Simulation summary

At the r2SCAN meta-GGA level, Rh2Ga9 in Pc (r2SCAN structure, axes b < a < c) shows a product ρλ of resistivity and mean free path (constant mean free path, from the conductivity's mean over directions) of 30.4 ×10⁻¹⁶ Ω m².

At the HSE06 hybrid DFT level, Mo₃Ir intermetallic in Pm-3n (cell and coordinates from the r²SCAN meta-GGA) (remark: the lattice has imaginary phonons at 295 K in one or more functionals) shows a product ρλ of resistivity and mean free path (constant mean free path) of 10.5 ×10⁻¹⁶ Ω m².

According to LAK, Lu2Ni2Al in Immm (r2SCAN structure, axes a < b < c) has a product ρλ of resistivity and mean free path (constant mean free path, along a) of 9.10 ×10⁻¹⁶ Ω m², a product ρλ of resistivity and mean free path (constant mean free path, along b) of 29.5 ×10⁻¹⁶ Ω m², a product ρλ of resistivity and mean free path (constant mean free path, along c) of 13.1 ×10⁻¹⁶ Ω m² and a product ρλ of resistivity and mean free path (constant mean free path, from the conductivity's mean over directions) of 13.6 ×10⁻¹⁶ Ω m².

At the HSE06 hybrid DFT level, D019 Al3Y in P63/mmc (r2SCAN structure) shows a product ρλ of resistivity and mean free path (constant mean free path, along a) of 26.3 ×10⁻¹⁶ Ω m², a product ρλ of resistivity and mean free path (constant mean free path, along c) of 10.8 ×10⁻¹⁶ Ω m² and a product ρλ of resistivity and mean free path (constant mean free path, from the conductivity's mean over directions) of 17.8 ×10⁻¹⁶ Ω m².

According to HSE06 hybrid DFT, NiAs-type CuSn in P6₃/mmc (cell and coordinates from the r²SCAN meta-GGA) has a product ρλ of resistivity and mean free path (constant mean free path, along a) of 8.64 ×10⁻¹⁶ Ω m², a product ρλ of resistivity and mean free path (constant mean free path, along c) of 10.1 ×10⁻¹⁶ Ω m² and a product ρλ of resistivity and mean free path (constant mean free path, from the conductivity's mean over directions) of 9.09 ×10⁻¹⁶ Ω m².

According to r2SCAN meta-GGA, LaNiSn₂ intermetallic in Cmcm (r²SCAN meta-GGA geometry, axes labelled b, c, a from longest to shortest) has a product ρλ of resistivity and mean free path (constant mean free path, along a) of 16.6 ×10⁻¹⁶ Ω m², a product ρλ of resistivity and mean free path (constant mean free path, along b) of 24.2 ×10⁻¹⁶ Ω m², a product ρλ of resistivity and mean free path (constant mean free path, along c) of 15.5 ×10⁻¹⁶ Ω m² and a product ρλ of resistivity and mean free path (constant mean free path, from the conductivity's mean over directions) of 18.1 ×10⁻¹⁶ Ω m².

At the HSE06 hybrid DFT level, L12 ZrIr₃ in Pm-3m (remark: not checked against measurements) shows a product ρλ of resistivity and mean free path (constant mean free path) of 9.41 ×10⁻¹⁶ Ω m².

At the LAK level, rock-salt lanthanum monoselenide (cell and coordinates from the r²SCAN meta-GGA) (remark: without dispersion, so weakly bound layers or chains may lie too far apart) shows a product ρλ of resistivity and mean free path (constant mean free path) of 12.3 ×10⁻¹⁶ Ω m².

At the r2SCAN meta-GGA level, the scandium thallium boride Sc₃TlB in Pm-3m (cell and coordinates from the r²SCAN meta-GGA) shows a product ρλ of resistivity and mean free path (constant mean free path) of 19.0 ×10⁻¹⁶ Ω m².

At the HSE06 hybrid DFT level, Ti₂PbC MAX phase (remark: not checked against measurements) shows a product ρλ of resistivity and mean free path (constant mean free path, along a) of 9.52 ×10⁻¹⁶ Ω m², a product ρλ of resistivity and mean free path (constant mean free path, along c) of 36.2 ×10⁻¹⁶ Ω m² and a product ρλ of resistivity and mean free path (constant mean free path, averaged over directions) of 12.6 ×10⁻¹⁶ Ω m².

According to r2SCAN meta-GGA, CsCl-type YRh (cell and coordinates from the r²SCAN meta-GGA) has a product ρλ of resistivity and mean free path (constant mean free path) of 14.6 ×10⁻¹⁶ Ω m².

According to r²SCAN with spin–orbit coupling, phi-AgIn₂ in I4/mcm (remark: not checked against measurements) has a product ρλ of resistivity and mean free path (constant mean free path, along a) of 9.63 ×10⁻¹⁶ Ω m², a product ρλ of resistivity and mean free path (constant mean free path, along c) of 9.79 ×10⁻¹⁶ Ω m² and a product ρλ of resistivity and mean free path (constant mean free path, averaged over directions) of 9.68 ×10⁻¹⁶ Ω m².

At the r²SCAN with spin–orbit coupling level, the lutetium nickel silicide Lu₂Ni₃Si₅ in Ibam (after r2SCAN structural relaxation, unit cell with c < a < b) shows a product ρλ of resistivity and mean free path (constant mean free path, along a) of 32.6 ×10⁻¹⁶ Ω m², a product ρλ of resistivity and mean free path (constant mean free path, along b) of 21.6 ×10⁻¹⁶ Ω m², a product ρλ of resistivity and mean free path (constant mean free path, along c) of 19.2 ×10⁻¹⁶ Ω m² and a product ρλ of resistivity and mean free path (constant mean free path, from the conductivity's mean over directions) of 23.2 ×10⁻¹⁶ Ω m².

At the r2SCAN meta-GGA level, orthorhombic Y₃Ge₅ (r²SCAN meta-GGA geometry, axes labelled b, c, a from longest to shortest) shows a product ρλ of resistivity and mean free path (constant mean free path, along a) of 36.9 ×10⁻¹⁶ Ω m², a product ρλ of resistivity and mean free path (constant mean free path, along b) of 19.3 ×10⁻¹⁶ Ω m², a product ρλ of resistivity and mean free path (constant mean free path, along c) of 60.5 ×10⁻¹⁶ Ω m² and a product ρλ of resistivity and mean free path (constant mean free path, from the conductivity's mean over directions) of 31.4 ×10⁻¹⁶ Ω m².

At the GGA-PBEsol level, the bismuth copper sulfide Bi₅Cu₄S₁₀ in C2/m (r²SCAN geometry, b < c < a setting) shows a product ρλ of resistivity and mean free path (constant mean free path, from the conductivity's mean over directions) of 62.6 ×10⁻¹⁶ Ω m².

According to GGA-PBEsol, the titanium palladium germanide TiPdGe in Pnma (r²SCAN geometry, b < a < c setting) has a product ρλ of resistivity and mean free path (constant mean free path, along a) of 142 ×10⁻¹⁶ Ω m², a product ρλ of resistivity and mean free path (constant mean free path, along b) of 106 ×10⁻¹⁶ Ω m², a product ρλ of resistivity and mean free path (constant mean free path, along c) of 135 ×10⁻¹⁶ Ω m² and a product ρλ of resistivity and mean free path (constant mean free path, from the conductivity's mean over directions) of 126 ×10⁻¹⁶ Ω m².

At the LAK level, the lanthanum nickel boride LaNi₄B in P6/mmm (cell and coordinates from the r²SCAN meta-GGA) shows a product ρλ of resistivity and mean free path (constant mean free path, along a) of 30.9 ×10⁻¹⁶ Ω m², a product ρλ of resistivity and mean free path (constant mean free path, along c) of 8.82 ×10⁻¹⁶ Ω m² and a product ρλ of resistivity and mean free path (constant mean free path, from the conductivity's mean over directions) of 16.8 ×10⁻¹⁶ Ω m².

At the LAK level, Cu3Au-type ScIr₃ (remark: not checked against measurements) shows a product ρλ of resistivity and mean free path (constant mean free path) of 6.33 ×10⁻¹⁶ Ω m².

At the GGA-PBEsol level, B2 TiRe (remark: not checked against measurements) shows a product ρλ of resistivity and mean free path (constant mean free path) of 6.18 ×10⁻¹⁶ Ω m².

According to LAK, LiAg₂Al intermetallic in Fm-3m (cell and coordinates from the r²SCAN meta-GGA) has a product ρλ of resistivity and mean free path (constant mean free path) of 8.74 ×10⁻¹⁶ Ω m².

According to RPBE, ZrNi2Si2 in I4/mmm (remark: not checked against measurements) has a product ρλ of resistivity and mean free path (constant mean free path, along a) of 12.0 ×10⁻¹⁶ Ω m², a product ρλ of resistivity and mean free path (constant mean free path, along c) of 7.43 ×10⁻¹⁶ Ω m² and a product ρλ of resistivity and mean free path (constant mean free path, averaged over directions) of 9.94 ×10⁻¹⁶ Ω m².

According to LAK, the hafnium palladium antimonide Hf₂PdSb₃ in P-4m2 (cell and coordinates from the r²SCAN meta-GGA) has a product ρλ of resistivity and mean free path (constant mean free path, along a) of 15.0 ×10⁻¹⁶ Ω m², a product ρλ of resistivity and mean free path (constant mean free path, along c) of 59.4 ×10⁻¹⁶ Ω m² and a product ρλ of resistivity and mean free path (constant mean free path, from the conductivity's mean over directions) of 20.0 ×10⁻¹⁶ Ω m².

At the r²SCAN with spin–orbit coupling level, L12 TaRh₃ in Pm-3m (remark: not checked against measurements) shows a product ρλ of resistivity and mean free path (constant mean free path) of 10.1 ×10⁻¹⁶ Ω m².

According to GGA-PBEsol, ordered Na₀.₅Li₂.₅Sn₂ in R3m (cell and coordinates from the r²SCAN meta-GGA) has a product ρλ of resistivity and mean free path (constant mean free path, along a) of 35.6 ×10⁻¹⁶ Ω m², a product ρλ of resistivity and mean free path (constant mean free path, along c) of 35.1 ×10⁻¹⁶ Ω m² and a product ρλ of resistivity and mean free path (constant mean free path, from the conductivity's mean over directions) of 35.5 ×10⁻¹⁶ Ω m².

According to r2SCAN meta-GGA, the yttrium germanide YGe₃ in Cmcm (after r2SCAN structural relaxation, unit cell with c < a < b) has a product ρλ of resistivity and mean free path (constant mean free path, along a) of 12.7 ×10⁻¹⁶ Ω m², a product ρλ of resistivity and mean free path (constant mean free path, along b) of 41.7 ×10⁻¹⁶ Ω m², a product ρλ of resistivity and mean free path (constant mean free path, along c) of 12.1 ×10⁻¹⁶ Ω m² and a product ρλ of resistivity and mean free path (constant mean free path, from the conductivity's mean over directions) of 16.2 ×10⁻¹⁶ Ω m².

At the r2SCAN meta-GGA level, CsCl-type LaIn (cell and coordinates from the r²SCAN meta-GGA) (remark: the lattice has imaginary phonons at 295 K in one or more functionals) shows a product ρλ of resistivity and mean free path (constant mean free path) of 32.3 ×10⁻¹⁶ Ω m².

At the LAK level, the barium iridium germanide Ba₃Ir₄Ge₁₆ in I4/mmm (cell and coordinates from the r²SCAN meta-GGA) shows a product ρλ of resistivity and mean free path (constant mean free path, along a) of 21.9 ×10⁻¹⁶ Ω m², a product ρλ of resistivity and mean free path (constant mean free path, along c) of 28.9 ×10⁻¹⁶ Ω m² and a product ρλ of resistivity and mean free path (constant mean free path, from the conductivity's mean over directions) of 23.8 ×10⁻¹⁶ Ω m².

According to LAK, SrPb intermetallic in Cmcm (after r2SCAN structural relaxation, unit cell with c < a < b) has a product ρλ of resistivity and mean free path (constant mean free path, along a) of 33.3 ×10⁻¹⁶ Ω m², a product ρλ of resistivity and mean free path (constant mean free path, along b) of 60.0 ×10⁻¹⁶ Ω m², a product ρλ of resistivity and mean free path (constant mean free path, along c) of 27.0 ×10⁻¹⁶ Ω m² and a product ρλ of resistivity and mean free path (constant mean free path, from the conductivity's mean over directions) of 35.8 ×10⁻¹⁶ Ω m².

At the r²SCAN with spin–orbit coupling level, B1 lanthanum monoantimonide (cell and coordinates from the r²SCAN meta-GGA) (remark: without dispersion, so weakly bound layers or chains may lie too far apart; its Fermi surface is small, so slight doping could change this greatly) shows a product ρλ of resistivity and mean free path (constant mean free path) of 184 ×10⁻¹⁶ Ω m².

According to r2SCAN meta-GGA, the calcium indium nitride Ca₂InN in Cmcm (r²SCAN meta-GGA geometry, axes labelled b, c, a from longest to shortest) has a product ρλ of resistivity and mean free path (constant mean free path, along a) of 17.0 ×10⁻¹⁶ Ω m², a product ρλ of resistivity and mean free path (constant mean free path, along b) of 515 ×10⁻¹⁶ Ω m², a product ρλ of resistivity and mean free path (constant mean free path, along c) of 33.1 ×10⁻¹⁶ Ω m² and a product ρλ of resistivity and mean free path (constant mean free path, from the conductivity's mean over directions) of 33.0 ×10⁻¹⁶ Ω m².

According to LAK, the scandium ruthenium germanide Sc₄Ru₇Ge₆ in Im-3m (cell and coordinates from the r²SCAN meta-GGA) has a product ρλ of resistivity and mean free path (constant mean free path) of 24.5 ×10⁻¹⁶ Ω m².

At the r²SCAN with spin–orbit coupling level, the titanium nickel germanide TiNiGe in Pnma (r²SCAN geometry, b < a < c setting) shows a product ρλ of resistivity and mean free path (constant mean free path, along a) of 191 ×10⁻¹⁶ Ω m², a product ρλ of resistivity and mean free path (constant mean free path, along b) of 83.0 ×10⁻¹⁶ Ω m², a product ρλ of resistivity and mean free path (constant mean free path, along c) of 139 ×10⁻¹⁶ Ω m² and a product ρλ of resistivity and mean free path (constant mean free path, from the conductivity's mean over directions) of 123 ×10⁻¹⁶ Ω m².